DFT results

## amorphous InGaZnO4 with a low mass density of 5.53 g cm⁻³, Zn atom (neighbours O at 1.89, 2.00 and 2.00 Å; H at 1.66 Å; nearest metal Zn at 2.79 Å; 1.66 Å from the defect) at two interstitial H from a split H2 (charge 0; as one H on metal and a hydroxyl; the metals nearest to either H are Zn at 1.7 Å, Zn at 1.7 Å, Zn at 2.3 Å, Ga at 2.4 Å and Ga at 2.6 Å)
LAK ΔSCF on r2SCAN geometries results
remark: not checked against measurements; a learned potential made the glass
core-level Zn 2p binding-energy shift (relative to its element's mean in the defect-free film): -0.13 eV

## amorphous oxide of In and Zn in the atomic ratio 1:2, Zn atom (with a share of the trapped electrons; neighbours O at 1.92 and 1.94 Å; nearest metal In at 2.69 Å; 1.75 Å from the defect) at an O vacancy (charge 0; the missing O was bonded to 1 In and 3 Zn; nearest metals Zn at 1.7 Å, In at 2.4 Å, Zn at 2.4 Å, Zn at 2.7 Å and Zn at 3.0 Å)
r2SCAN ΔSCF results
remark: not checked against measurements; a learned potential made the glass
core-level Zn 2p binding-energy shift (relative to its element's mean in the defect-free film): 0.44 eV

## amorphous multicomponent oxide with In, Ga and Zn cations in a mole ratio of 1:1:4, Zn atom (neighbours O at 1.96, 1.98 and 1.99 Å; H at 1.64 Å; nearest metal Zn at 2.97 Å; 1.64 Å from the defect) at interstitial H (charge -1; as H on metal; nearest metals Zn at 1.6 Å, Zn at 1.7 Å, Ga at 3.0 Å, Ga at 3.1 Å and Zn at 3.6 Å)
HSE06 ΔSCF on r2SCAN geometries results
remark: not checked against measurements; a learned potential made the glass; usually not the lowest form at this charge; without the cell's charged background, about 0.2 eV higher per unit of positive charge
core-level Zn 2p binding-energy shift (relative to its element's mean in the defect-free film): -0.08 eV